Q: What does r2SCAN+rVV10 give for the reaction La-O + HF → La-F + H-O of one molecule with one La-O bond in amorphous-phase La₂Hf₂O₇ (single 2.43 Å bond chosen for a low TS, attacked La in LaO_5 coordination, leaving O in OHf_1La_2 coordination with angles of 118° and 129° to the bond, in the product) (remark: a learned potential made the glass; other bonds change too; the molecule falls apart with no barrier; the attacked bond doesn't fully break)?
A: The r(La_attacked–O_leaving) is 2.56 Å, the distance between the attacked La and the F of the molecule is 2.48 Å, the distance between the attacking molecule's fluorine and the transferring hydrogen is 3.66 Å and the distance d(O–H) between the leaving and transferred atoms is 0.98 Å.

Q: What does r2SCAN+rVV10 give for a free-standing (011) film of 8 cation layers cut from monoclinic (P21/c) Hf0.5Zr0.5O2 (Hf and Zr in alternate planes, with 3 HF taken up on each face per 38 Å² cell) (remark: not checked against measurements)?
A: The specific surface energy (mean of both faces, relative to the crystal and free HF at 0 K) is -0.86 J m-2, the energy above the monoclinic bulk (space group P21/c), with HF referenced to the free molecule at 0 K is -252.4 meV per cation and the mean HF uptake energy per molecule, relative to the adsorbate-free film (negative if downhill) is -2.150 eV.

Task: estimate the DFT-r2SCAN result for Ar bound to a monovacancy in platinum (Pt) (Fm3̄m, no. 225) (remark: not checked against measurements; run without spin, though r2SCAN would give the crystal moments; the small cell strains the interstitial, raising its energy).
Answer: base-10 logarithm of the number of vacancies per host atom needed to bind half of the argon atoms at 100 °C -71.2, base-10 logarithm of the number of vacancies per host atom needed to bind half of the argon atoms at 400 °C -39.1 and base-10 logarithm of the number of vacancies per host atom needed to bind half of the argon atoms at 800 °C -24.2

Q: What does DFT-HSE06 give for an Y-on-Zr substitution (Y(Zr)) in monoclinic zirconia (charge 0, spin 1/2, about C1 symmetry, nucleus: O with 2 Zr at 2.17 to 2.19 Å and 1 Y at 2.37 Å, with the most spin) (remark: a lower, rearranged state exists)?
A: The ¹⁷O HFC principal value Aii (lowest in magnitude) is 77.9 MHz, the oxygen-17 hyperfine interaction tensor eigenvalue with the middle absolute value is 78.6 MHz, the largest-magnitude principal value of the ¹⁷O hyperfine tensor is -285 MHz and the A_iso^core(¹⁷O) is 103 MHz.

Task: estimate the DFT-HSE06 result for a Rh-on-Hf substitution (Rh(Hf)) in m-hafnium oxide (charge +1, spin 1, about C1 symmetry, nucleus: O with 1 Rh at 2.09 Å and 3 Hf at 2.17 to 2.30 Å, 2.09 Å from the atom with the most spin).
Answer: a_iso(¹⁷O) -2.54 MHz, anisotropic ¹⁷O hyperfine coupling constant b (A∥ = a + 2b) -2.68 MHz, quadrupolar coupling constant χ of oxygen-17 -4.40 MHz, EFG asymmetry (Vxx − Vyy)/Vzz 0.27, Voronoi atomic spin population ρ 0.018 electrons and PAW-sphere s spin population of the atom 0.001 electrons

Task: estimate the DFT-HSE06 result for the N-vacancy pair (N(C)–V(C)) in 4H-silicon carbide (h and k C sites, moment 0 μB for q = +1 and 1 μB for q = 0, metastable structure for q = +1) (remark: such values missed their lab check).
Answer: E_rel (q = +1, from the q = 0 geometry) 0.56 eV, SHR in charge state +1, from the geometry of charge state 0 13, effective phonon energy ħΩ in charge state +1, along the +1/0 configuration coordinate 38 meV, E_rel (q = 0, from the q = +1 geometry) 0.59 eV, SHR in charge state 0, from the geometry of charge state +1 13 and effective phonon energy ħΩ in charge state 0, along the +1/0 configuration coordinate 42 meV

Task: estimate the PBEsol on HSE06 geometries result for the Ca-Li pair (Ca(Ga)–Li(Ga)) in monoclinic gallium oxide (charge 0, spin 1/2, on the Ga site with 4 O at a mean 1.84 Å and the Ga site with 6 O at a mean 2.00 Å, about C1 symmetry, nucleus: O with 1 O at 1.31 Å, 1 Li at 1.92 Å and 1 Ga at 2.00 Å, 1.31 Å from the atom with the most spin).
Answer: a_iso(¹⁷O) -18.0 MHz, anisotropic ¹⁷O hyperfine coupling constant b (A∥ = a + 2b) -69.5 MHz, quadrupolar coupling constant χ of oxygen-17 -13.7 MHz and Voronoi atomic spin population ρ 0.403 electrons

Task: estimate the DFT-r2SCAN result for the Cu-Ga pair (Cu(Ga)–Ga(As)) in cubic gallium arsenide (defect charge of -2).
Answer: Bader charge of one Ga atom 1.3 Å from the defect center 0.11 e, average net Bader charge of 3 arsenic atoms at a distance of 2.9 Å from the defect centre -0.61 e, average net Bader charge of 3 gallium atoms at a distance of 3.1 Å from the defect centre 0.44 e, average net Bader charge of 3 gallium atoms at a distance of 4.2 Å from the defect centre 0.65 e, average net Bader charge of 3 gallium atoms at a distance of 4.8 Å from the defect centre 0.65 e and average net Bader charge of 3 arsenic atoms at a distance of 5.1 Å from the defect centre -0.67 e

Q: What does HSE06//r2SCAN+rVV10 give for the removal of one surface atom as InH3(g) on initially bare InP(110), after adsorbing 10.9 H per nm² (1.47 nm² cell) (remark: not checked against measurements; a rebuilt layer, which a real surface needn't reach; an upper bound)?
A: The ΔE_removal at the most favorable site found, with any ligands drawn from the surface is 2.43 eV.

Q: What does rev-vdW-DF2 give for an ordered monolayer of the amine C12H27N (R-NH2 → RNH2*, R = dodecyl) on bare Nb(110) (5.21 molecules per nm², 2 per cell) (remark: this kind of calculation missed its lab check; such changes were mostly too negative)?
A: The work function difference (coated minus uncoated) is -2.79 eV.

Task: estimate the HSE06 on r2SCAN geometries result for an O atom (bonded to 1 In, 1 Ga and 2 Zn; 3.47 Å from the defect) at an O vacancy with one H 4.2 Å away (charge -1; as H on metal; the missing O was bonded to 4 Zn; the metals nearest to the vacant site are Zn at 1.5 Å, Zn at 1.7 Å, In at 2.1 Å, Zn at 2.7 Å and Zn at 3.3 Å) in a-InGaZnO (In:Ga:Zn = 1:1:4) (remark: such values missed their lab check; a learned potential made the glass; it may ionize in a larger cell; metals trap two of the electrons, and in HSE06 such forms are almost never as stable as charge +1).
Answer: oxygen-17 quadrupolar coupling C_Q 2.56 MHz

Task: estimate the r2SCAN + Kubo-Greenwood on PBEsol geometries result for randomly placed In atoms on W sites in W (Im-3m) (12.0 per 100 lattice sites, atoms at rest, averaged over directions) (remark: spin-orbit coupling, which is left out, would probably raise it).
Answer: residual (zero-temperature) resistivity 156 μΩ-cm and ρ_res/c (c = defect concentration) 13 μΩ cm per % of sites

Task: estimate the RPBE//r2SCAN+rVV10 result for the ligand transfer O* + MoF6 → O-MoF5* + F*, which hands F to a top Y atom (originally bonded to 5 O) on (111)-oriented bixbyite Y₂O₃ with a clean surface (in-plane supercell area: 1.94 nm2) (remark: not checked against measurements; its electronic state is in doubt).
Answer: energy of the product relative to the separated reactants -1.84 eV

Q: What does ωB97M-V/SMD//B3LYP-D4 with 12 explicit outer waters give for aqueous [Sn(SO4)(OH)(H2O)2]⁻ (seesaw, singlet, ligand bound by 1 sulfuryl O; ligand, in any protonation state: sulfate)?
A: The sum of IAO charges on the outer-shell water molecules is -0.25 e.

Task: estimate the r2SCAN molecular dynamics result for a recoiling S atom in MoS2 (2H polytype, bonded to 3 Mo, 150-atom cell at 0 K, at r2SCAN+rVV10's lattice, kicked along [0.7 0.3 -1 0.48], 31° from pointing at a bonded neighbour, on a line that passes 0.8 Å from the S atom 4.4 Å ahead, one trajectory after a recoil of 51.4 eV).
Answer: distance between the recoiling atom and its original site 38.92 fs into the recoil 4.15 Å, distance between the recoiling atom and its original site 58.26 fs into the recoil 5.31 Å, distance between the recoiling atom and its original site 87.22 fs into the recoil 6.13 Å, distance between the recoiling atom and its original site 134.12 fs into the recoil 6.22 Å, distance between the recoiling atom and its original site 197.11 fs into the recoil 6.90 Å and distance between the recoiling atom and its original site 296.11 fs into the recoil 6.86 Å

Task: estimate the DFT-r2SCAN result for Cd on Au's site in AuAl2 (Fm-3m) (remark: not checked against measurements).
Answer: solution energy of Cd relative to bulk Cd and bulk Au 2.21 eV